When MoO2Br2 adsorbed on Mo(321) precovered with 16.2 B per nm² (1.11 nm² cell) is calculated with rev-vdW-DF2 (remark: it may split as it lands; the search may have missed a lower arrangement of the layer), the maximum Mo–O bond distance in the adsorbate is 1.93 angstrom.